Computed values

PBEsol ΔSCF on r²SCAN+rVV10 geometries gives a surface O atom (bonded to Si, and to Sb of the adsorbate; 0.4 Å below the adsorbate-free surface's top heavy atom; one of 2 alike) beside the adsorbed product of the step O-H* + O-SbCl2* → (O)2SbCl* + HCl (earlier: SbCl3 binds at O-H and loses Cl as HCl) on amorphous SiO₂ bearing 4.1 OH groups per square nanometer (surface concentration Γ = 0.69 nm⁻²) (remark: its lab check passed, but had no case like this; one small patch, and a learned potential made the glass; the surface is metastable, as it has a lower form; the product may have lower forms; less sure, as electrons probably drifted into a level that the hole pulls down) a BE(O 1s) relative to E_vac of the surface prior to adsorption (single-line experimental calibration) of 537.47 eV and an oxygen 1s core-electron binding energy shift (ΔCEBE) from the same level in the substrate of -0.69 eV.

HSE06 ΔSCF on r²SCAN+rVV10 geometries gives a surface O atom (bonded to 2 Hf, and to Hf of the adsorbate; 0.8 Å below the adsorbate-free surface's top heavy atom) beside reacted Hf(NEtMe)4 (turned into C12H33HfN4 (with H from the slab, on O)) on amorphous HfO2 with 6.7 OH per nm² (coverage 0.42 per nm²) (remark: its lab check passed, but had no case like this; one small patch, and a learned potential made the glass; other products may be lower) a BE(O 1s) relative to E_vac of the surface prior to adsorption (single-line experimental calibration) of 534.44 eV and an oxygen 1s core-electron binding energy shift (ΔCEBE) from the same level in the substrate of 0.09 eV.